Task: estimate the PBEsol result for MoCrAs3P [Cm].
Answer: formation energy from the elements -0.33 eV per atom

Q: What does r2SCAN+rVV10 give for BaCu$_{2}$Ni(11$\bar{2}$0) [R$\bar{3}$m, no. 166] (8.3 Å thick layer)?
A: The density of states N(E) averaged over approximately E$_{F}$ ± 0.2 eV is 0.566 states/eV per atom.

Task: estimate the PBEsol result for Sc2SbSe [C2/m].
Answer: density of states N(E) averaged over approximately E$_{F}$ ± 0.4 eV 0.473 states/eV per atom, isotropic shear modulus μ (Hill approximation) 45.53 GPa, E$_{Hill}$ 114.7 GPa, isotropic Poisson ratio (VRH) 0.260, longitudinal sound speed in the polycrystalline material 5.050 km/s and isotropic aggregate V$_{S}$ 2.878 km/s

Task: estimate the PBEsol result for the (110) surface of ZnInSn [F-43m] (9.3 Å film) (remark: doubtful).
Answer: density of states N(E) averaged over approximately E$_{F}$ ± 0.2 eV 0.499 states/eV per atom

Task: estimate the r2SCAN+rVV10 result for the (10-11) surface of V2WMo2 [R-3m] (10.8 Å film).
Answer: specific surface energy 3.76 J m-2

Q: What does r2SCAN+SOC give for Al$_{5}$In$_{3}$P$_{6}$Sb$_{2}$ [Cm, no. 8]?
A: The density of states N(E) averaged over approximately E$_{F}$ ± 0.4 eV is 0.077 states/eV per atom.

Q: What does r2SCAN+SOC give for the V$_{\mathrm{Pd}}$ (q = 0) defect in HfPdSn [P6$_{3}$mc, no. 186] (periodic cell with 36 atoms)?
A: The density of states N(E) averaged over approximately E$_{F}$ ± 0.4 eV is 0.234 states/eV per atom.

Task: estimate the PBEsol result for CdMgSSe(11$\bar{2}$0) [P3m1, no. 156] (4.2 Å thick layer).
Answer: IP 6.32 eV

Q: What does PBEsol give for Dy$_{3}$In$_{5}$Pd [P$\bar{6}$2m, no. 189]?
A: The calculated density is 9.065 g/cm^3, the average nearest-neighbor distance is 2.911 angstrom and the mean interatomic distance between dysprosium and its 11 nearest neighbouring atoms is 3.305 angstrom.

Q: What does HSE06 give for Ag4CuIn [P4/mmm] (remark: doubtful: it includes the strain energy of another functional's geometry)?
A: The formation energy from the elements is 0.02 eV per atom.

Q: What does r2SCAN give for manganese selenide(11$\bar{2}$0) [P6$_{3}$/mmc, no. 194] (7.5 Å thick layer) (remark: not the ground state; doubtful: it includes the strain energy of another functional's geometry)?
A: The specific surface energy is 0.51 J m-2.

Task: estimate the r2SCAN result for FeLuNO [P4/mmm, no. 123].
Answer: net magnetic moment μ 1.00 μB/atom

Task: estimate the HSE06 result for AlAu$_{2}$Zn$_{2}$(100) [Cmc2$_{1}$, no. 36] (8.7 Å thick layer).
Answer: calculated band gap E$_{g}$ 0.00 eV

Task: estimate the r2SCAN result for the V$_{\mathrm{Ag}}$ (q = 0) defect (site 3 of 5) in Ag$_{5}$Au$_{3}$PdSn$_{3}$ [P3m1, no. 156] (periodic cell with 48 atoms).
Answer: density of states N(E) averaged over approximately E$_{F}$ ± 0.4 eV 0.333 states/eV per atom

Task: estimate the PBEsol result for Au$_{2}$Mg$_{4}$Zn [R$\bar{3}$m, no. 166].
Answer: density of states N(E) averaged over approximately E$_{F}$ ± 0.4 eV 0.315 states/eV per atom

Q: What does HSE06 give for Ir8In [I4/mmm] (remark: doubtful: it includes the strain energy of another functional's geometry)?
A: The formation energy from the elements is 0.08 eV per atom.

Task: estimate the PET-OMAD-S (machine-learned potential) result for Ag$_{3}$CaIn [I4mm, no. 107].
Answer: formation energy from the elements -0.16 eV per atom

Q: What does r2SCAN give for Mg2ZnAs2 [P3m1]?
A: The a is 4.138 angstrom and the lattice constant c is 6.730 angstrom.

Task: estimate the r2SCAN result for Li substituting for Ag (next to 10 Ag and 2 Pt) in PtAg8 [I4/mmm] (1 in 24).
Answer: substitution energy -0.64 eV

Task: estimate the AM05 result for AlTi$_{2}$W(110) [Fm$\bar{3}$m, no. 225] (11.1 Å thick layer).
Answer: electron work function 4.06 eV

Q: What does r2SCAN+rVV10 give for the Pt$_{\mathrm{Se}}$ (q = 0) defect (next to 1 Pt and 2 Ti) in PtS$_{2}$Se$_{2}$Ti [Pm, no. 6] (periodic cell with 24 atoms)?
A: The mean outward relaxation of the nearest neighbours around the defect is -0.028 angstrom and the maximum atomic displacement in the host lattice is 0.070 angstrom.

Q: What does HSE06 give for Co$_{2}$SnZr$_{2}$(100) [P4/mbm, no. 127] (7.1 Å thick layer)?
A: The calculated band gap E$_{g}$ is 0.00 eV.

Q: What does HSE06 give for Ga$_{3}$Sr$_{2}$Zn$_{6}$(10$\bar{1}$0) [P$\bar{6}$2m, no. 189] (6.7 Å thick layer)?
A: The calculated band gap E$_{g}$ is 0.00 eV.

Task: estimate the r2SCAN result for HfPtGa [P-62c].
Answer: density of states N(E) averaged over approximately E$_{F}$ ± 0.4 eV 0.291 states/eV per atom